monoclinic CaP$_3$ (C2/m, no. 12)
functional: DFT-r2SCAN
K/G: 1.81
v$_l$: 6.10 km/s
transverse wave speed c$_T$: 3.44 km/s
mean sound speed: 3.83 km/s
Debye temperature θ$_D$: 416 K
κ$_{ph}$,min: 0.96 W m-1 K-1